Calculated properties

| Crystal | Theory | Remark | Result |
|---|---|---|---|
| GaAs:Zn ([Zn] = 10^18.05 cm⁻³, growth temperature 800 °C, anion share 0.7) | Our DFT code (r2SCAN) | - | log10 hole carrier concentration (cm-3) 17.99; log10 of the solid solubility limit in atoms/cm³ 20.67; dopant chemical potential relative to saturation -1.20 eV |
| 4H-SiC, doped with 10^19.5 cm⁻³ B, grown at 2200 °C with anion share 0.9 and 10^−1 bar of hydrogen | VASP (PBEsol with hybrid band edges) | hydrogen from H2 or its compound with the anion, whichever gives it the lower chemical potential | log10 hole carrier concentration (cm-3) 16.82; log10 of the compensating charge concentration in cm⁻³ 17.18; dopant chemical potential relative to saturation -0.115 eV |
| Ga-doped Ge (10^20.4 cm⁻³) grown at 400 °C | VASP (PBEsol with hybrid band edges) | - | log10 hole carrier concentration (cm-3) 20.40; thermal ionisation energy of the acceptor 0.00817 eV |
| BP:Be ([Be] = 10^19 cm⁻³, growth temperature 1100 °C, anion share 0.35) | HSE (25% exact exchange, 33% in cubic BN) defect energies in mass action | - | log10 hole carrier concentration (cm-3) 18.73; log10 of the solid solubility limit in atoms/cm³ 18.99; dopant chemical potential relative to saturation 0.00458 eV |